Computed values

r²SCAN gives CoNa2OTe in Ima2 a heat of formation of -1.01 eV atom⁻¹.
r²SCAN predicts that As5Ce in P21/m (remark: the magnetic order is undecided) has a maximum on-site magnetic moment of 0.98 μB, a net magnetization of 0.00 T, a magnitude of the spin polarization at the Fermi level of 0.0 % and a ferromagnetic stabilization energy relative to the lowest competing magnetic order of -1 meV per magnetic atom.
r²SCAN gives Mg7N2Ta in P-6m2 a magnetic moment per atom of 0.00 Bohr magnetons per atom.
r²SCAN+U gives Cl4MnNa in R-3 a magnetic moment per atom of 0.67 Bohr magnetons per atom.
r²SCANh predicts that Al4InP5 in Pna21 has a magnetic moment per atom of 0.00 Bohr magnetons per atom.
r²SCAN+rVV10 gives HgO2Sr in P63/mmc a heat of formation of -1.88 eV atom⁻¹.
r²SCAN gives Be2CTh2 in R-3m a volume of 18.4 Å³/atom.
r²SCAN predicts that In2LiPt in Cmcm has a volume of 20.3 Å³/atom.
r²SCAN gives LaOSeTl in P4/nmm a density of 7.38 g/cm^3, a decomposition energy ΔE_d (compound minus competing phases) of 36 meV atom⁻¹ and a cohesive energy per atom of 5.10 eV atom⁻¹.
r²SCAN predicts that EuNbB4 in Cmmm has a volume of 11.4 Å³/atom.
r²SCAN+rVV10 predicts that AgRbTe in P4/nmm (remark: the crystal is unstable) has a −ΔE_rxn for O2 uptake of 4.12 eV per molecule.
r²SCAN+U gives NiO3Re in P-31c a magnetic moment per atom of 0.00 Bohr magnetons per atom.
r²SCAN+U gives Cs3NiO6 in P-1 a volume of 22.9 Å³/atom.
GGA-PBE gives SrLuCuTe3 in Cmcm a density of 6.67 g/cm^3, a decomposition energy ΔE_d (compound minus competing phases) of -10 meV atom⁻¹ and a cohesive energy per atom of 3.91 eV atom⁻¹.
r²SCAN gives COTm2 in Fd-3m a density of 10.59 g/cm^3 and a total DOS at the Fermi energy of 0.019 per eV per atom.
HSE predicts that KLiO4W in P63 has a calculated bandgap of 6.19 eV.
r²SCAN gives As2La3PPt3 in P-3m1 a shear modulus G of 46 GPa and a Young's modulus of 123 GPa.
r²SCAN gives NdGa2Al2 in I4/mmm a density of 5.72 g/cm^3, a decomposition energy ΔE_d (compound minus competing phases) of 3 meV atom⁻¹ and a total DOS at the Fermi energy of 0.41 per eV per atom.
r²SCAN+U predicts that CoF6Ni in R-3 has a maximum on-site magnetic moment of 1.71 μB, a net magnetization of 0.40 T and a ferromagnetic stabilization energy relative to the lowest competing magnetic order of 13 meV per magnetic atom.
HSE gives AuC2K in P4/mmm a calculated bandgap of 2.77 eV.
r²SCAN predicts that U2RhSi3 in P6/mmm has a heat of formation of -0.67 eV atom⁻¹.
HSE predicts that Al2CaO4 in C2/c has a calculated min. direct gap of 6.37 eV.
r²SCAN+U predicts that F3LiMn in R3c has a maximum on-site magnetic moment of 4.23 μB, a net magnetization of 0.00 T and a ferromagnetic stabilization energy relative to the lowest competing magnetic order of -15 meV per magnetic atom.
r²SCAN predicts that LuNW4 in I4/mmm has a heat of formation of -0.56 eV atom⁻¹.